- Ge2HfNi [P4/nmm], (100) surface plane, film 9.5 angstroms in thickness: r2SCAN work function Φ 4.42 eV
- Ta4AlC3 [P63/mmc]: GAM mean density of states in a window of roughly ±0.4 eV centred on E_F 0.316 states/eV per atom